DFT results

GGA-PBEsol gives Al2GaInN4 in No. 82 a bulk elastic modulus of 180 GPa.
GGA-PBEsol gives Ni2SnTi2 in No. 136 a bulk elastic modulus of 160 GPa.
PET-OMat-S (machine-learned potential) gives Ni6SnSr2 in No. 12 a bulk elastic modulus of 78 GPa.
GGA-PBEsol gives In3Ni2Sn in No. 224 a bulk elastic modulus of 95 GPa.
EAM (force field) gives Fe2PtCo4Ni2 in C2/m a bulk elastic modulus of 174 GPa.
EAM (force field) gives Co4CuNi in No. 156 a bulk elastic modulus of 168 GPa.
rVV10 predicts that SeTa3Te5 in No. 8 has a bulk elastic modulus of 41 GPa.
GGA-PBEsol gives BaI6SrTl2 in No. 146 a bulk elastic modulus of 15 GPa.
GAM gives O8SiSrV2 in No. 147 (remark: doubtful: the cell is unstable against strain in DFT) a bulk elastic modulus of 86 GPa.
PET-OMat-S (machine-learned potential) predicts that Al5Ni2Pt2Ru in No. 99 has a bulk elastic modulus of 174 GPa.
GGA-PBEsol gives FeGa2Al6 in P-62m a bulk elastic modulus of 91 GPa.
PET-OMAD-S (machine-learned potential) gives Zr4SeS in C2/m a bulk elastic modulus of 107 GPa.